We ran MACE-MPA-0 (machine-learned potential) on Hf2Co6B (Fm-3m) and found that its lowest optical phonon at the zone centre (negative if imaginary) is 76.99 cm⁻¹.
When actinium chromium aluminum oxide (Ac$_{2}$CrAlO$_{6}$) (P4/mmm) is calculated with CHGNet 0.3.0 (machine-learned potential) (remark: not the ground state), the lowest optical phonon at the zone centre (negative if imaginary) is -151.1 cm⁻¹.
When Sn$_{5}$GeSe$_{6}$ (C2/m) is calculated with MACE-MPA-0 (machine-learned potential), the lowest optical phonon at the zone centre (negative if imaginary) is -52.05 cm⁻¹.
We ran GFN1-xTB (tight binding) on Sn$_{6}$GeSi$_{5}$ (P3m1) and found that its lowest optical phonon at the zone centre (negative if imaginary) is 20.44 cm⁻¹.
We ran rVV10 on C$_{16}$H$_{8}$N$_{2}$ (P$\bar{1}$) (1 GPa) and found that its lowest optical phonon at the zone centre (negative if imaginary) is 65.26 cm⁻¹.
When the Co-Ni-Al compound CoNi$_{4}$Al$_{5}$ (P3m1) is calculated with EAM (force field) (remark: doubtful: it relaxed to a cell whose proportions differ from the given one's by over 8%), the lowest optical phonon at the zone centre (negative if imaginary) is 31.33 cm⁻¹.
When barium titanium hydride (BaTiH$_{4}$) (R$\bar{3}$m) is calculated with HISS, the lowest optical phonon at the zone centre (negative if imaginary) is 95.87 cm⁻¹.
When a sheet of PbFI is calculated with SevenNet-0 (machine-learned potential), the lowest optical phonon at the zone centre (negative if imaginary) is 33.16 cm⁻¹.
When iron silicide (Fe$_{7}$Si) (I4/mmm) is calculated with DFT (r2SCAN) (remark: doubtful), the lowest optical phonon at the zone centre (negative if imaginary) is 170.7 cm⁻¹.
We ran MACE-MPA-0 (machine-learned potential) on the Y-Pt-Pd-In compound YPtPdIn (P6$_{3}$mc) and found that its lowest optical phonon at the zone centre (negative if imaginary) is 49.82 cm⁻¹.
We ran PET-OMAD-S+D3(BJ) (machine-learned potential) on LiHTe (Pmc2$_{1}$) and found that its lowest optical phonon at the zone centre (negative if imaginary) is -100.7 cm⁻¹.
We ran MACE-MPA-0 (machine-learned potential) on lanthanum lutetium indium oxide (La$_{2}$Lu$_{2}$In$_{2}$O) (I4/mmm) and found that its lowest optical phonon at the zone centre (negative if imaginary) is 63.56 cm⁻¹.
We ran WC on SnC2N4 (Pn-3m) and found that its lowest optical phonon at the zone centre (negative if imaginary) is -176.6 cm⁻¹.
We ran hybrid DFT (HSE06) on NbAlN (P4/nmm) and found that its lowest optical phonon at the zone centre (negative if imaginary) is 148.0 cm⁻¹.
When CuTePSe (R3m) is calculated with PET-MAD-S 1.6 (machine-learned potential), the lowest optical phonon at the zone centre (negative if imaginary) is -99.07 cm⁻¹.
We ran DFT (PBEsol) on the Mn-Pd compound Mn$_{5}$Pd (P$\bar{3}$m1) (remark: doubtful) and found that its lowest optical phonon at the zone centre (negative if imaginary) is 74.34 cm⁻¹.